Calculated properties

At the a calculation of effective masses (r²SCAN on HSE06+D3's structure, without spin-orbit coupling) level, Pd2OBr2 in #141 shows a greater of the two carriers' density-of-states masses in r2SCAN of 3.76 mₑ. At the a calculation of effective masses (r²SCAN on HSE06+D3's structure, without spin-orbit coupling) level, vacancy-ordered double perovskite cesium hexabromopalladate shows a greater of the two carriers' density-of-states masses in r2SCAN of 6.13 mₑ.